- MgCd$_{2}$Zn$_{3}$S$_{6}$ (Cm): GW (G0W0 from r2SCAN) theoretical largest E$_{g}$ near the Fermi energy 3.051 eV, theoretical ε(lowest unoccupied) − ε(highest occupied) 3.051 eV
- Mg3ZnSi2O8 (P-3m1), Ga substituting for Si, 1 in 6: DFT-HSE06 theoretical largest E$_{g}$ near the Fermi energy 5.330 eV, theoretical ε(lowest unoccupied) − ε(highest occupied) 0.325 eV, net spin magnetization integrated over the cell 1 μ_B, maximum site-projected spin moment 0.199 μ_B
- InGa$_{4}$Al$_{3}$N$_{8}$ (Pm), substitutional C impurity at the N site (CN) (site 3 of 8), 1/16 substitution: DFT (LDA) theoretical largest E$_{g}$ near the Fermi energy 1.816 eV, theoretical ε(lowest unoccupied) − ε(highest occupied) 0.000 eV
- wolframite-type nickel tungsten oxide, substitutional Al impurity at the Ni site (AlNi), 1/4 substitution: r2SCAN+rVV10 (remark: not the ground state) theoretical largest E$_{g}$ near the Fermi energy 1.570 eV, theoretical ε(lowest unoccupied) − ε(highest occupied) 0.000 eV [measured: undoped NiWO4 (wolframite, P2/c): band gap = 2.97 eV]
- orthorhombic CZSiS: HSE12 theoretical largest E$_{g}$ near the Fermi energy 3.098 eV, theoretical ε(lowest unoccupied) − ε(highest occupied) 3.098 eV [measured: band gap = 3.04 eV (orthorhombic, wurtzite-derived)]
- SrBeAsH (P3m1): PBE0 theoretical largest E$_{g}$ near the Fermi energy 2.834 eV, theoretical ε(lowest unoccupied) − ε(highest occupied) 2.834 eV
- cristobalite-type PNO (I2$_{1}$2$_{1}$2$_{1}$), substitutional Si impurity at the P site (SiP), 1/12 substitution: DFT-HSE06 theoretical largest E$_{g}$ near the Fermi energy 5.533 eV, theoretical ε(lowest unoccupied) − ε(highest occupied) 1.368 eV, net spin magnetization integrated over the cell 1 μ_B, maximum site-projected spin moment 0.317 μ_B
- Li$_{4}$Mn$_{2}$Br$_{7}$Cl (Imm2), large pair separation: TPSS theoretical largest E$_{g}$ near the Fermi energy 2.030 eV, theoretical ε(lowest unoccupied) − ε(highest occupied) 2.030 eV